Simulation summary

Compound  Space group  Case  Theory  Result
LaPt4Hg  F-43m  (211) surface  DFT (r2SCAN)  surface energy 1.5 J/m2
PdSc4Ge3O14  R-3m  -  DFT (r2SCAN)  theoretical density 5.36 g/cm3; formation energy with respect to competing phases 5 meV atom⁻¹; atomization energy per atom 5.84 eV/atom